formula & space group & system & method & result \\
\hline
PtTe8 & C2/m & - & r2SCAN+rVV10 & magnetic moment per atom 0.00 Bohr magnetons per atom \\
InGaI3 & P21/c & (110) surface & r2SCAN+rVV10 & surface energy 0.14 J m⁻² \\
ClF2Gd2O3Y & P4/nmm & - & r2SCAN+rVV10 & formation energy from the elements -3.95 eV per atom \\
Bi2Na2O10Ti3 & Pc & - & r2SCAN+rVV10 & volume 12.2 Å³/atom \\
Ba3Be2O8Sr3 & C2 & - & an optimally tuned hybrid (PBE-based) & SR exact-exchange weight from optimal tuning 25.3 %; spread Ω of the Wannier function used in the optimal tuning 1.51 Å² \\
PtSnI6 & R-3 & - & HSE06 & calculated energy gap 0.59 eV \\
Ta2Te & P4/nmm & - & PBEsol & volume 21.2 Å³/atom \\
NbGaGe & Cmcm & - & PBE0 & magnetic moment per atom 0.00 Bohr magnetons per atom \\